Calculated properties

* monoclinic C3 Mo2 W4(010) surface in Cm, monoclinic, thickness t = 9.0 Å: MACE-MPA-0 (machine-learned potential) surface energy 3.32 J m⁻²
* monoclinic Ru2 Si1(001) surface in C2/m, monoclinic, thickness t = 10.8 Å: HSE12s (remark: doubtful: it includes the strain energy of another functional's geometry) surface energy 2.45 J m⁻²
* chalcopyrite MgSnSb2(110) surface, thickness t = 6.9 Å: HSE06 hybrid DFT surface energy 0.51 J m⁻²
* rhombohedral S2 Se1 Y4(11-20) surface in R-3m, rhombohedral, thickness t = 7.7 Å: BEEF-vdW (remark: doubtful: it includes the strain energy of another functional's geometry) surface energy 1.04 J m⁻²
* cubic Ir1 Ti3(110) surface in Fm-3m, cubic, thickness t = 4.4 Å: r2SCAN+SOC surface energy 2.05 J m⁻²
* Au5Zn4Al in P4/mmm, (110) surface, 8.9 Å film: PET-MAD-S 1.6 (machine-learned potential) surface energy 0.82 J m⁻²
* hexagonal Hg1 La1 Pd1(10-10) surface in P-62m, hexagonal, thickness t = 6.7 Å: HSE06 hybrid DFT (remark: doubtful: it includes the strain energy of another functional's geometry) surface energy 1.08 J m⁻²
* monoclinic Cu1 La3 O6(110) surface in P2/m, monoclinic, thickness t = 6.3 Å: HSE06 hybrid DFT surface energy 0.69 J m⁻²